Simulation summary

With transition-state theory on rev-vdW-DF2//r2SCAN+rVV10, we obtain for the reaction SiH3CH3(g) → SiH2CH3* + H* (dissociative adsorption) at the two atoms of one dimer (bare Si and bare Si) on clean Si(001)-2×1 having a lone arsenic atom in the subsurface position just under the site (2.36 nm² simulation cell) (remark: r2SCAN+rVV10 missed its lab check on barriers) a log10 of the rate of crossing the barrier in s⁻¹ (from the gas at 1 Torr, per free site, 400 °C) of 1.7, a log10 of the rate of crossing the barrier in s⁻¹ (from the gas at 1 Torr, per free site, 600 °C) of 1.7, a log10 of the rate of crossing the barrier in s⁻¹ (from the gas at 1 Torr, per free site, 800 °C) of 1.8 and a log10 of the rate of crossing the barrier in s⁻¹ (from the gas at 1 Torr, per free site, 1000 °C) of 1.8.
With r2SCAN+rVV10//rev-vdW-DF2, we obtain for Al(CH3)3Cl* → Al(CH3)2Cl* + CH3* on Al/Ir-terminated IrAl(110) (remark: this method puts whole depositions too far uphill) a reaction energy (each species adsorbed separately) of -1.02 eV.